First-principles data

AcCrOSe2 [C2/m] by DFT (r2SCAN) => chromium 3d density of states at the Fermi energy per eV per chromium atom 0.21, actinium 6d density of states at the Fermi energy per eV per actinium atom 0.013, actinium 5f density of states at the Fermi energy per eV per actinium atom 0.007, oxygen 2p density of states at the Fermi energy per eV per oxygen atom 0.002, selenium 4p density of states at the Fermi energy per eV per selenium atom 0.072
Co<sub>2</sub>TaTe<sub>2</sub> [Pnma, No. 62] by r²SCAN+rVV10 => cobalt 3d density of states at the Fermi energy per eV per cobalt atom 0.33, tantalum 5d density of states at the Fermi energy per eV per tantalum atom 0.28, tellurium 5s density of states at the Fermi energy per eV per tellurium atom 0.008, tellurium 5p density of states at the Fermi energy per eV per tellurium atom 0.22